Q: What does r²SCAN+rVV10 give for B3-type ZnO with Sr at 8.33% cation-site occupancy (fully relaxed, single Zn44Sr4O48 SQS) (remark: not checked against measurements)?
A: The energy relative to the wurtzite phase is 20.4 meV per formula unit.

Q: What does rev-vdW-DF2 give for Si(CH3)(N(C(CH3)(NCH3))(CH3))* on Ir(111) (remark: this method missed its lab check)?
A: The formation energy (against CH4(g), NH3(g), SiH4(g) and H2(g)) is 0.93 eV.

Task: estimate the scalar-relativistic ωB97M-V result for a pair of neutral Na and Ca atoms in vacuum (lowest state identified, atoms colliding head-on, vs. initial relative kinetic energy) (remark: not checked against measurements).
Answer: distance of closest approach (at 1000 eV) 0.4063 Å and distance of closest approach (at 3000 eV) 0.2468 Å

Task: estimate the rev-vdW-DF2 result for CCN(ads) → C2(ads) + N(ads) on the Rh(111) surface.
Answer: C-N distance in the transition state (breaking bond) 1.82 Å, magnitude of the transition state's imaginary frequency (rigid slab) 496 cm-1, net Bader charge on the adsorbate in the transition state -1.11 e and zero-point correction to the forward barrier -0.10 eV

Task: estimate the ωB97M-V//ωB97X-D3(BJ) result for the gas-phase abstraction Ru(C6H6)(chd) + Cl → Ru(cyclo[CH2CHCHCHCHCH])(C6H6) + HCl (chd: 1,3-cyclohexadiene) (remark: this method missed its lab check on transition metals' reaction enthalpies).
Answer: reaction enthalpy at 298 K -78.3 kJ/mol, Gibbs energy of reaction at 100 °C and 1 bar -88.8 kJ/mol, Gibbs energy of reaction at 200 °C and 1 bar -91.8 kJ/mol, Gibbs energy of reaction at 300 °C and 1 bar -94.8 kJ/mol and Gibbs energy of reaction at 400 °C and 1 bar -97.8 kJ/mol

Q: What does ωB97M-V//ωB97X-D3(BJ) give for the dissociation of gaseous WF3(NH2)⁻ into WF3 and NH2⁻ (remark: not checked against measurements; a ground state's spin is unsure)?
A: The dissociation energy at 0 K is 4.58 eV.

Task: estimate the DFT (r2SCAN) result for a Ga DB (As_2O back-bonded) near Al2O3/GaAs(001) with Ga termination (0.5 Å into the GaAs from interface 2, the lower cation-terminated (001) face of GaAs against Al2O3, total charge +1, reaction: Ga-H + H in a bond of the channel → bare Ga + H2) (remark: one path at one site in one model; the bonds that change differ from those named; the reactants have a lower arrangement; not checked against measurements).
Answer: forward barrier 0.70 eV and reaction energy (final less initial state) -0.40 eV

Task: estimate the HSE06 on r²SCAN geometries result for a Zn atom (bonded to 4 O; 2.53 Å from the defect) at interstitial H (charge -1; as a hydroxyl; nearest metals Zn at 2.5 Å, Zn at 2.5 Å, Zn at 2.5 Å, Zn at 2.6 Å and Zn at 3.1 Å) in amorphous phase of In-Ga-Zn-O with 1:1:4 cation stoichiometry (remark: such values missed their lab check; a learned potential made the glass; metals trap two of the electrons, and in HSE06 such forms are almost never as stable as charge +1).
Answer: quadrupole coupling C_Q of ⁶⁷Zn 18.7 MHz

Q: What does DFT (LDA) give for (La, Mo)-codoped t-HfO2 (P42/nmc) with dopants on 12.5% and 6.25% of cation sites, respectively (fully relaxed, single Hf26La4Mo2O64 SQS) (remark: the same calculation in r2SCAN+rVV10 missed its lab check; the tetragonal cell is distorted, and is tetragonal only on average)?
A: The energy relative to the polar Pca21 phase is -19.0 meV per formula unit.

Task: estimate the DFT (r2SCAN) result for the Frank–Shockley partial in GaN (P63mc) (Burgers vector 1/6⟨2-203⟩, line along ⟨11-20⟩, fault plane (0001), core structure: 5/7 ring, with every atom fourfold, dipole array with cores 16 Å apart) (remark: not checked against measurements).
Answer: smallest bond angle (at the N core) 96 degrees, largest bond angle (at the N core) 132 degrees, lowest change in an atom's Voronoi volume from the bulk (at the N core) -11.1 % and highest change in an atom's Voronoi volume from the bulk (at the N core) 12.8 %

Task: estimate the DD-r²SCAN result for O-site Se in m-ZrO2 (charge-state-specific ground-state geometry) (remark: the supercell may bias an open shell's anisotropy; not checked against measurements).
Answer: slope of the formation energy with tensile biaxial strain in the (001) plane (charge -1, Fermi level at the valence band top) -373 meV/% and slope of the formation energy with tensile strain under uniaxial stress along [100] (charge -1, Fermi level at the valence band top) -68 meV/%

Q: What does r²SCAN ΔSCF give for the N interstitial in cubic C (Fd-3m) (charge -1, atom: N with 3 C at 1.27 to 1.38 Å, part of the defect) (remark: such values missed their lab check)?
A: The core-level N 1s binding-energy shift (relative to N on C's site at charge +1) is -6.37 eV, the initial-state part of the N 1s shift (relative to N on C's site at charge +1) is -7.36 eV and the final-state (screening) part of the N 1s shift (relative to N on C's site at charge +1) is 0.99 eV.

Task: estimate the HSE06 on r²SCAN geometries result for an In atom (neighbours O at 2.07, 2.12, 2.17, 2.19 and 2.20 Å; nearest metal In at 3.19 Å; 3.43 Å from the defect) at an O vacancy (charge +1; the missing O was bonded to 4 In; nearest metals In at 2.0 Å, In at 2.2 Å, In at 2.3 Å, In at 2.7 Å and In at 3.4 Å) in amorphous-phase In2O3 (remark: a learned potential made the glass; it may ionize in a larger cell; this form is never the stable one in HSE06).
Answer: net s spin on the atom (in its PAW sphere) 0.005 electrons, net p spin on the atom (in its PAW sphere) 0.000 electrons and net d spin on the atom (in its PAW sphere) 0.000 electrons

Q: What does ωB97M-V//ωB97X-D3(BJ) give for gaseous GaH(SMe) (name: hydrido(methanethiolato)gallium) (remark: not checked against measurements)?
A: The adiabatic electron affinity is 1.75 eV.

Q: What does HSE06 ΔSCF on r²SCAN+rVV10 geometries give for a C atom (in C7H6O; bonded to H, O and C, and to C of the surface) of reacted benzaldehyde (turned into C8H9O (with CH3 from the slab, on Si)) on non-crystalline SiO2 carrying 4.1 Si-CH3 terminations per nm² of surface (surface coverage 0.69 nm⁻²) (remark: not checked against measurements; one small patch, and a learned potential made the glass; other products may be lower)?
A: The core-level C 1s binding-energy shift (relative to C bonded to H, O and C in gaseous benzaldehyde) is -2.02 eV.

Q: What does r²SCAN+rVV10 give for a wurtzite GaN(0001) film sandwiched between O-terminated IrO2(101) electrodes under short-circuit conditions (8 cation planes thick, rutile IrO2 strained to fit the film, single domain, planes counted from the interface that the polarization points away from) (remark: not checked against measurements; the electrode is strained by up to 5.6%; an interface reacted)?
A: The mean cation Bader charge in cation plane 7 is 1.61 e and the mean cation Bader charge in cation plane 8 is 1.57 e.